TlMnHfF7 (thallium manganese hafnium fluoride) [Cmcm, No. 63]; PBE+U; ΔEf -3.44 eV atom⁻¹
W2V5N7 (tungsten vanadium nitride) [P-6m2, No. 187]; PET-OMat-S (machine-learned potential); ΔEf -0.98 eV atom⁻¹
CdZnSe2 [P3m1]; r²SCAN+SOC (remark: doubtful: it includes the strain energy of another functional's geometry); ΔEf -0.77 eV atom⁻¹
CdSnP2 [R3m]; DFT (PBEsol); ΔEf -0.03 eV atom⁻¹ [observed: CdSnP2 (I-42d): formation enthalpy -89.8 kJ/mol]
GdLaPt4 [F-43m]; DFT (PBEsol); ΔEf -1.09 eV atom⁻¹
Mn-Zn compound MnZn3 [P4/mmm, No. 123]; PET-OMat-S (machine-learned potential) (remark: doubtful); ΔEf -0.06 eV atom⁻¹
In3AlSb4 (indium aluminum antimonide) [Amm2, No. 38]; PET-MAD-S 1.6 (machine-learned potential); ΔEf -0.23 eV atom⁻¹
K2TaNbS6 (potassium tantalum niobium sulfide) [P4/mmm, No. 123]; DFT-LDA; ΔEf -1.13 eV atom⁻¹
Sr2ZrTiO6 [Fm-3m]; DFT (PBEsol); ΔEf -3.32 eV atom⁻¹
Pt-Cu-Ni compound PtCuNi [F-43m, No. 216]; DFT (PBE); ΔEf 0.37 eV atom⁻¹
Ba3GeSe4 [Pm-3m]; PET-MAD-S 1.6 (machine-learned potential); ΔEf -1.74 eV atom⁻¹
TaNb2P3 [Cm]; DFT (PBE); ΔEf -1.01 eV atom⁻¹
In1 S1 Se1 Tl1 [P4/mmm, No. 123]; DFT (PBEsol); ΔEf -0.40 eV atom⁻¹
K3GaF6 [Fm-3m]; DFT (r2SCAN) (remark: doubtful: it includes the strain energy of another functional's geometry); ΔEf -3.04 eV atom⁻¹
CaIrSi3 (calcium iridium silicide) [I4mm, No. 107]; SevenNet-0 (machine-learned potential); ΔEf -0.65 eV atom⁻¹
FeCoSn2 [P6/mmm]; DFT (PBE); ΔEf -0.06 eV atom⁻¹